Simulation summary

rhombohedral CrZrTi2S6 (R3) was studied in DFT (r2SCAN), where its magnetic moment equals 0.37 μB/atom.

Hf2AgZn (P4mm) was studied in DFT (r2SCAN), where its permittivity at 633 nm (ε1) equals 5.0 and its permittivity at 633 nm (ε2) equals 23.

Within r2SCAN+rVV10, monoclinic RbNbOCl4 (C2) is found to have a nearest neighbours (Nb–O) of 1.75 Å, a nearest neighbours (Nb–Cl) of 2.38 Å and a nearest neighbours (Rb–Cl) of 3.26 Å.

monoclinic NiAu2F8 (P21/c) was studied in r2SCAN+U, where its distance to the next valence band of its spin equals 0.06 eV.

Within DFT (r2SCAN), Ti2Se3 (P-31c) is found to have a nearest neighbours (Ti–Se) of 2.58 Å.

orthorhombic Ag5Zn6Al (Immm) was studied in DFT (r2SCAN), where its electrons per atom (filled shells, Ag 4d) equals 9.8, its band centre from the Fermi level (filled shells, Ag 4d) equals -5.56 eV, its electrons per atom (filled shells, Zn 3d) equals 10, its band centre from the Fermi level (filled shells, Zn 3d) equals -7.97 eV, its electrons per atom (filled shells, Al 3p) equals 3.3 and its band centre from the Fermi level (filled shells, Al 3p) equals -3.97 eV.

ilmenite-type LiAsO3 was studied in DFT (r2SCAN), where its elastic constant (C11) equals 333 GPa, its elastic constant (C12) equals 119 GPa, its elastic constant (C13) equals 15.5 GPa, its elastic constant (C33) equals 127 GPa, its elastic constant (C44) equals 19.2 GPa and its elastic constant (C14) equals 11.8 GPa.

Ba6Si2Sb (Immm) was studied in DFT (r2SCAN), where its states at Fermi level with spin-orbit coupling equals 0.33 per eV per atom.